First-principles data

When a Ga atom (neighbours O at 1.81, 1.81 and 1.85 Å; H at 1.71 Å; nearest metal Ga at 3.09 Å; 1.71 Å from the defect) at interstitial H (charge 0; as H on metal; nearest metals Ga at 1.7 Å, Ga at 2.7 Å, In at 2.9 Å, Ga at 3.0 Å and Ga at 3.1 Å) in a-InGaZnO (In:Ga:Zn = 1:2:1) is calculated with DFT (r2SCAN) (remark: a learned potential made the glass; this method's Ga and In couplings were 30 to 70% too small in two measured radicals; the isotropic part lacks core polarization; this form is never the stable one in HSE06), the A_iso(⁶⁹Ga) is -275 MHz, the ⁶⁹Ga hyperfine tensor principal component with the smallest absolute value is -196 MHz, the intermediate-magnitude principal value of the ⁶⁹Ga hyperfine tensor is -311 MHz and the largest-magnitude principal component of the gallium-69 hyperfine interaction is -319 MHz.
We ran DFT (r2SCAN) on a Ga atom (neighbours O at 1.84, 1.86, 1.87 and 1.88 Å; nearest metal Zn at 2.97 Å; 4.47 Å from the defect) at an O vacancy (charge +1; the missing O was bonded to 1 Ga and 2 Zn; nearest metals Ga at 1.6 Å, Zn at 2.0 Å, Zn at 2.4 Å, Ga at 2.7 Å and Ga at 2.7 Å) in InGaZnO4 (amorphous, quench rate = 270 K/ps) (remark: not checked against measurements; a learned potential made the glass; this method's Ga and In couplings were 30 to 70% too small in two measured radicals; the isotropic part lacks core polarization; this form is never the stable one in HSE06) and found that its A_iso(⁶⁹Ga) is 86.1 MHz, its ⁶⁹Ga hyperfine tensor principal component with the smallest absolute value is 82.8 MHz, its intermediate-magnitude principal value of the ⁶⁹Ga hyperfine tensor is 83.4 MHz and its largest-magnitude principal component of the gallium-69 hyperfine interaction is 92.1 MHz.
We ran LAK on r2SCAN geometries on a Ga atom (neighbours O at 1.81, 1.86 and 1.87 Å; H at 1.65 Å; nearest metal Ga at 2.72 Å; 1.65 Å from the defect) at an O vacancy holding one H (charge 0; as H on metal; the missing O was bonded to 2 Ga and 1 Zn; nearest metals Ga at 1.8 Å, Zn at 2.0 Å, Ga at 2.2 Å, Ga at 2.6 Å and Ga at 2.8 Å) in amorphous GaZnO_x (Ga/Zn = 5/1) (remark: not checked against measurements; a learned potential made the glass; the isotropic part lacks core polarization; this form is never the stable one in HSE06) and found that its A_iso(⁶⁹Ga) is 48.6 MHz, its ⁶⁹Ga hyperfine tensor principal component with the smallest absolute value is 35.9 MHz, its intermediate-magnitude principal value of the ⁶⁹Ga hyperfine tensor is 36.8 MHz and its largest-magnitude principal component of the gallium-69 hyperfine interaction is 73.1 MHz.
We ran DFT (r2SCAN) on a Ga atom (neighbours O at 1.84, 1.85, 1.89 and 1.89 Å; nearest metal Zn at 2.76 Å; 3.62 Å from the defect) at interstitial H (charge 0; as H on metal; nearest metals Zn at 1.8 Å, Zn at 1.9 Å, Zn at 3.0 Å, Ga at 3.2 Å and Zn at 3.3 Å) in amorphous GaZnO_x (Ga/Zn = 1/1) (remark: a learned potential made the glass; the structure isn't a minimum in HSE06; this method's Ga and In couplings were 30 to 70% too small in two measured radicals; the isotropic part lacks core polarization; this form is never the stable one in HSE06) and found that its A_iso(⁶⁹Ga) is -18.7 MHz, its ⁶⁹Ga hyperfine tensor principal component with the smallest absolute value is -17.2 MHz, its intermediate-magnitude principal value of the ⁶⁹Ga hyperfine tensor is -18.8 MHz and its largest-magnitude principal component of the gallium-69 hyperfine interaction is -19.9 MHz.